formula & symmetry & functional & result \\
\hline
La2 Ni2 Sn3 & #63 & r2SCAN meta-GGA & states at the Fermi level per eV per atom of its element (La 5d) 0.54; states at the Fermi level per eV per atom of its element (La 4f) 0.052; states at the Fermi level per eV per atom of its element (Ni 3d) 0.56; states at the Fermi level per eV per atom of its element (Sn 5s) 0.017; states at the Fermi level per eV per atom of its element (Sn 5p) 0.26 \\
Ag1 Am1 Fr2 I6 & #225 & r²SCAN+rVV10 & states at the Fermi level per eV per atom of its element (Ag 4d) 0.15; states at the Fermi level per eV per atom of its element (Am 6d) 0.036; states at the Fermi level per eV per atom of its element (Am 5f) 3.42; states at the Fermi level per eV per atom of its element (I 5p) 0.29 \\